interstitial H near the interface of amorphous Al2O3 on β-Ga2O3(-201) (host a-Al₂O₃, depth from interface 2: 1.2 Å, bonded neighbors: 1 O at q = +1, 1 Ga at q = -1) was studied in r2SCAN meta-GGA (remark: one site in one model; one charge is only metastable; the same calculation in HSE06 missed its lab check), where its transition level above valence band of β-Ga2O3 (+1/0) equals 4.76 eV and its transition level above valence band of β-Ga2O3 (+1/-1) equals 3.09 eV.